{"formula": "amorphous InGaZnO4 quenched at 270 K/ps", "case": "In atom (bonded to 5 O; 2.82 Å from the defect) at interstitial H (charge -1; as H on metal; nearest metals In at 1.8 Å, Zn at 2.1 Å, In at 2.8 Å, Ga at 3.1 Å and Zn at 3.3 Å)", "xc": "HSE06 on r2SCAN geometries", "remark": "such values missed their lab check, which had only other elements; a learned potential made the glass; usually not the lowest form at this charge; includes a lasting rearrangement of the glass", "nuclear quadrupole interaction constant C_Q(¹¹⁵In) [MHz]": -158}